When YAlO3 [Pnma] (+1% biaxial strain in the (100) plane) is calculated with r²SCAN, the hole effective mass (harmonic mean over directions) is 1.058 m0, the strain energy is 2.403 meV atom⁻¹ and the mean biaxial stress (tension positive) is 4.002 GPa.
We ran GGA-PBEsol on MoSn3S6Se2 [C2/m] and found that its volume is 23 Å³/atom.
We ran EV93 on CaNa2I4 [C2/m] and found that its average high-frequency dielectric constant is 3.451 and its n_avg (long-wavelength limit, mean over directions) is 1.858.
When SrYMg4Ir2 [Amm2] is calculated with MACE-MPA-0 (machine-learned potential), the bulk modulus B is 57 GPa.